Within HSE06 hybrid DFT, InGaCrAlO6 (space group R3) (↑↑↓ spin order) is found to have a calculated VBM–CBM gap of 4.0 eV. AlIn2Sb3 (space group Imm2) (ε = +2% along [100], all other strain components zero) was studied in r2SCAN meta-GGA, where its calculated VBM–CBM gap equals 0.0 eV. Within r2SCAN meta-GGA, Sr3CaO (space group Pm-3m) is found to have a calculated VBM–CBM gap of 0.0 eV. Within HSE03, ordered Mg0.8Zn0.2S (space group R3m) is found to have a calculated VBM–CBM gap of 3.6 eV. Within PBEsol+DMFT, Zn2GeTiP4 (space group I-4) is found to have a calculated VBM–CBM gap of 0.6 eV. ramsdellite TiO2 (space group Pnma) was studied in LDA+U, where its calculated VBM–CBM gap equals 3.0 eV. Measurements on TiO2 (anatase, I41/amd) find a band gap of 3.2 eV (bulk value). Within r2SCAN meta-GGA, LaY3Zn3Ga (space group R-3m) (R-3m order with 50% unlike pairs) is found to have a calculated VBM–CBM gap of 0.0 eV. Within DFT (PBEsol), ScPt2Zn2 (space group P4/mmm) (on the lattice of LaPt2Zn2) is found to have a calculated VBM–CBM gap of 0.0 eV. Sr2ScTaO6 (space group P4/mmm) was studied in vdW-DF-C09, where its calculated VBM–CBM gap equals 1.3 eV. Within GW (G0W0 from HSE06), Ag2InF5 (space group Cmcm) is found to have a calculated VBM–CBM gap of 4.5 eV. Within r²SCAN+D3(BJ), Bi2In2Sb2Se9 (space group C2/m) is found to have a calculated VBM–CBM gap of 0.5 eV. ordered Hg0.75Cd0.25S0.5Se0.5 (space group Cmm2) (lattice parameters set to Hg3PbS2Se2 values) was studied in DFT-LDA, where its calculated VBM–CBM gap equals 0.3 eV. Within HSE06 hybrid DFT, WSi7C8 (space group P3m1) is found to have a calculated VBM–CBM gap of 0.0 eV. Ti5WRu4 (space group P4/mmm) (under 2 GPa) was studied in WC, where its calculated VBM–CBM gap equals 0.0 eV. W4Ru5Al (space group P4/mmm) (lattice parameters set to Ta4Ru5Al values) was studied in DFT (PBEsol), where its calculated VBM–CBM gap equals 0.0 eV. Within vdW-DF-cx, CaLaZn (space group I4mm) is found to have a calculated VBM–CBM gap of 0.0 eV.